Simulation summary

binary-encounter-Bethe (BEB) theory on G0W0 levels//ωB97X-D3(BJ) predicts that gaseous NiF(iPr-amd) (name: (N,N'-diisopropylacetamidinato)fluoronickel) (remark: not checked against measurements) has a total electron impact ionisation cross-section at 10 eV of 0.296 Å², a total electron impact ionisation cross-section at 12 eV of 0.856 Å², a total electron impact ionisation cross-section at 15 eV of 3.19 Å², a total electron impact ionisation cross-section at 20 eV of 9.12 Å², a total electron impact ionisation cross-section at 30 eV of 18.4 Å² and a total electron impact ionisation cross-section at 50 eV of 27.0 Å².

binary-encounter-Bethe (BEB) theory on G0W0 levels//ωB97X-D3(BJ) gives gaseous As(NEtMe)2(OH) (name: bis(ethylmethylamino)(hydroxy)arsine) (remark: not checked against measurements) a total electron impact ionisation cross-section at 10 eV of 0.510 Å², a total electron impact ionisation cross-section at 12 eV of 1.40 Å², a total electron impact ionisation cross-section at 15 eV of 4.09 Å², a total electron impact ionisation cross-section at 20 eV of 10.3 Å², a total electron impact ionisation cross-section at 30 eV of 19.5 Å² and a total electron impact ionisation cross-section at 50 eV of 27.1 Å².

binary-encounter-Bethe (BEB) theory on G0W0 levels//ωB97X-D3(BJ) gives gaseous AgI (name: silver monoiodide) (remark: not checked against measurements) a total electron impact ionisation cross-section at 10 eV of 0.676 Å², a total electron impact ionisation cross-section at 12 eV of 2.05 Å², a total electron impact ionisation cross-section at 15 eV of 4.02 Å², a total electron impact ionisation cross-section at 20 eV of 6.73 Å², a total electron impact ionisation cross-section at 30 eV of 9.87 Å² and a total electron impact ionisation cross-section at 50 eV of 11.7 Å².

binary-encounter-Bethe (BEB) theory on G0W0 levels//ωB97X-D3(BJ) gives gaseous MgEtCl (name: chloro(ethyl)magnesium) (remark: not checked against measurements) a total electron impact ionisation cross-section at 10 eV of 0.104 Å², a total electron impact ionisation cross-section at 12 eV of 0.619 Å², a total electron impact ionisation cross-section at 15 eV of 2.46 Å², a total electron impact ionisation cross-section at 20 eV of 5.64 Å², a total electron impact ionisation cross-section at 30 eV of 9.68 Å² and a total electron impact ionisation cross-section at 50 eV of 12.5 Å².

binary-encounter-Bethe (BEB) theory on G0W0 levels//ωB97X-D3(BJ) gives gaseous Si(vinyl)F2 (name: difluoro(vinyl)silicon) (remark: not checked against measurements) a total electron impact ionisation cross-section at 10 eV of 0.0786 Å², a total electron impact ionisation cross-section at 12 eV of 0.329 Å², a total electron impact ionisation cross-section at 15 eV of 1.01 Å², a total electron impact ionisation cross-section at 20 eV of 2.76 Å², a total electron impact ionisation cross-section at 30 eV of 5.90 Å² and a total electron impact ionisation cross-section at 50 eV of 8.76 Å².

binary-encounter-Bethe (BEB) theory on G0W0 levels//ωB97X-D3(BJ) predicts that gaseous Te(SMe)2 (name: bis(methanethiolato)tellurium) (remark: not checked against measurements) has a total electron impact ionisation cross-section at 10 eV of 0.921 Å², a total electron impact ionisation cross-section at 12 eV of 2.60 Å², a total electron impact ionisation cross-section at 15 eV of 5.51 Å², a total electron impact ionisation cross-section at 20 eV of 10.3 Å², a total electron impact ionisation cross-section at 30 eV of 16.4 Å² and a total electron impact ionisation cross-section at 50 eV of 20.1 Å².

binary-encounter-Bethe (BEB) theory on G0W0 levels//ωB97X-D3(BJ) gives gaseous Fe(C2H4)(CO)4 (name: tetracarbonyl(ethylene)iron) (remark: not checked against measurements) a total electron impact ionisation cross-section at 10 eV of 0.411 Å², a total electron impact ionisation cross-section at 12 eV of 1.09 Å², a total electron impact ionisation cross-section at 15 eV of 2.30 Å², a total electron impact ionisation cross-section at 20 eV of 5.97 Å², a total electron impact ionisation cross-section at 30 eV of 12.6 Å² and a total electron impact ionisation cross-section at 50 eV of 18.8 Å².

binary-encounter-Bethe (BEB) theory on G0W0 levels//ωB97X-D3(BJ) predicts that gaseous pyrazole (remark: not checked against measurements) has a total electron impact ionisation cross-section at 10 eV of 0.0912 Å², a total electron impact ionisation cross-section at 12 eV of 0.704 Å², a total electron impact ionisation cross-section at 15 eV of 1.72 Å², a total electron impact ionisation cross-section at 20 eV of 3.88 Å², a total electron impact ionisation cross-section at 30 eV of 7.26 Å² and a total electron impact ionisation cross-section at 50 eV of 10.2 Å².

binary-encounter-Bethe (BEB) theory on G0W0 levels//ωB97X-D3(BJ) gives gaseous P(NEtMe)2(OH) (name: bis(ethylmethylamino)(hydroxy)phosphine) (remark: not checked against measurements) a total electron impact ionisation cross-section at 10 eV of 0.615 Å², a total electron impact ionisation cross-section at 12 eV of 1.56 Å², a total electron impact ionisation cross-section at 15 eV of 4.13 Å², a total electron impact ionisation cross-section at 20 eV of 10.3 Å², a total electron impact ionisation cross-section at 30 eV of 19.3 Å² and a total electron impact ionisation cross-section at 50 eV of 26.9 Å².

binary-encounter-Bethe (BEB) theory on G0W0 levels//ωB97X-D3(BJ) predicts that gaseous SiH2I2 (name: diiodosilane) (remark: not checked against measurements) has a total electron impact ionisation cross-section at 10 eV of 0.0311 Å², a total electron impact ionisation cross-section at 12 eV of 1.44 Å², a total electron impact ionisation cross-section at 15 eV of 4.27 Å², a total electron impact ionisation cross-section at 20 eV of 8.20 Å², a total electron impact ionisation cross-section at 30 eV of 12.7 Å² and a total electron impact ionisation cross-section at 50 eV of 15.1 Å².

binary-encounter-Bethe (BEB) theory on G0W0 levels//ωB97X-D3(BJ) gives gaseous BF(NH2) (name: amidofluoroboron) (remark: not checked against measurements) a total electron impact ionisation cross-section at 10 eV of 0.0881 Å², a total electron impact ionisation cross-section at 12 eV of 0.277 Å², a total electron impact ionisation cross-section at 15 eV of 0.717 Å², a total electron impact ionisation cross-section at 20 eV of 1.62 Å², a total electron impact ionisation cross-section at 30 eV of 3.32 Å² and a total electron impact ionisation cross-section at 50 eV of 4.94 Å².